* NbFe2Te3 (P21/m), two-dimensional structure, number of layers: 2: r2SCAN+rVV10 work function 4.59 eV
* Hf2ZrS4Se2 (C2): rVV10 (remark: doubtful) electron effective mass 0.59 electron masses
* Te4As3PS2 (Cm): DFT (LDA) (remark: doubtful) hole mass (harmonic mean over directions) 0.215 m_e
* ZnSe (Cmc21): DFT-HSE06 calculated band gap 2.38 eV; vs measured: ZnSe (cubic (Td)): band gap 2.82 eV (single crystal, direct)
* HfZrS2Te2, neutral Te vacancy in a sheet, 36-atom cell: SCAN+rVV10 (remark: doubtful) work function 4.87 eV
* TiRhCu (I4mm), (110) surface, 4.4 Å slab: DFT-PBEsol work function 4.51 eV
* beta-Co2P2O7: DFT-HSE06 largest spin moment on one atom 2.766 μB
* Ca3YAl8 (P3m1), substitutional Ti on the Ca site (next to 12 Al and 4 Ca), 1 out of 9: DFT-HSE06 density of states within about 0.4 eV of the Fermi level 0.443 states/eV per atom
* Sc2NiAs (Amm2), (010) surface, 9.1 Å film: DFT-HSE06 (remark: doubtful: it includes the strain energy of another functional's geometry) surface energy 1.71 J/m²
* Na2CdSiS4 (I-42m): HSE06+BSE binding energy of the lowest direct exciton 0.546 eV, energy of the lowest bright exciton 3.451 eV, refractive index at 589 nm with excitons 2.450
* EuAuZn2Ge (Fmm2): DFT-r2SCAN calculated band gap 0.00 eV
* FrTl2Cl3 (I4/mmm): DFT-PBEsol hole mass (harmonic mean over directions) 0.710 m_e
* TaW3S4Se4 (Imm2), neutral native Ta interstitial, supercell of 24 atoms: rev-vdW-DF2 density of states within about 0.4 eV of the Fermi level 0.287 states/eV per atom
* Hf3P (I-4), (100) surface, 10.6 Å slab: optB88-vdW calculated band gap 0.00 eV
* Ta2WS5Se (Cm), substitutional Te on the S site (site 3 of 3), 1 out of 20: SCAN+rVV10 (remark: doubtful: it includes the strain energy of another functional's geometry) substitution energy 1.44 eV
* Co2Ni2IrAl5 (C2/m): MACE-MPA-0 (machine-learned potential) bulk modulus 189 GPa